r²SCAN gives MoSn15Ge31Si16N (P1) a shear modulus of 42 GPa and a Young's modulus of 105 GPa.

r²SCAN predicts that Al4Si13C15PN3 (P3) has a shear modulus of 181 GPa and a Young's modulus of 427 GPa.

r²SCAN+rVV10 gives KAlTe2 (I4/mcm, tetragonal) a shear modulus of 16 GPa and a Young's modulus of 39.2 GPa.

r²SCAN gives C15b Laves phase MgCu4Sn a shear modulus of 65 GPa and a Young's modulus of 164 GPa.

r²SCAN+rVV10 gives CsZr8Si8Sb4Te4 (Cmmm) a shear modulus of 40 GPa and a Young's modulus of 98 GPa.

r²SCAN gives NaPtCu (Imma, orthorhombic) a shear modulus of 50 GPa and a Young's modulus of 128 GPa.

r²SCAN+rVV10 gives Hg3CdIn3Ga3Sn4P14 (C2, monoclinic) a shear modulus of 37 GPa and a Young's modulus of 94 GPa.

r²SCAN predicts that Ca18Ac9P8NBr36 (P3m1, trigonal) has a shear modulus of 8 GPa and a Young's modulus of 21 GPa.

r²SCAN predicts that YZr11N16 (Pm, monoclinic) has a shear modulus of 89 GPa and a Young's modulus of 232 GPa.

PBEsol predicts that Ca3Y2Hf7Al2Te5 (I4/mmm, tetragonal) has a shear modulus of 37 GPa and a Young's modulus of 94 GPa.

r²SCAN predicts that Li3Ga7Ge6N16 (P6_3, hexagonal) has a shear modulus of 103 GPa and a Young's modulus of 256 GPa.

r²SCAN+rVV10 gives LaZnAsTe (P3m1, trigonal) a shear modulus of 27 GPa and a Young's modulus of 69 GPa.